First-principles data

BaMnSO2 (space group P4/mmm) / PET-OMat-S (machine-learned potential) / volume per atom 17 Å³ per atom
GaB3N2As2 (space group P3m1) / r²SCAN+rVV10 / volume per atom 13 Å³ per atom
InAl3P4 (space group Pm), at 1 GPa / GLLB-SC / orientationally averaged effective hole mass (harmonic average) 0.437 m0
MoN (space group P63/mmc), +1% biaxial strain in the (0001) plane / rSCAN (remark: doubtful: it includes the strain energy of another functional's geometry) / strain energy -0.665 meV atom⁻¹